Calculated properties

- Zr6N (space group P-31m, No. 162), +1% [11-20] uniaxial strain, lateral dimensions fixed: r²SCAN average nearest-neighbour interatomic distance 2.261 Å, minimum first-shell distance around Zr 2.258 Å, longest Zr–neighbour distance in the first coordination sphere 2.269 Å
- Ga5Ir2Ba (space group Immm, No. 71), sheared by +3% between the [001] and [100] axes: r²SCAN average nearest-neighbour interatomic distance 2.570 Å, minimum first-shell distance around Ba 3.541 Å, longest Ba–neighbour distance in the first coordination sphere 4.285 Å